First-principles data

* Mo3Zn [Pm-3n]: DFT-HSE06 density of states within about 0.2 eV of the Fermi level 0.495 states/eV per atom, shear modulus (Hill average) 86.68 GPa, Young's modulus (Hill average) 232.7 GPa, elastic constant C11 427.9 GPa, elastic constant C12 154.5 GPa, elastic constant C44 63.35 GPa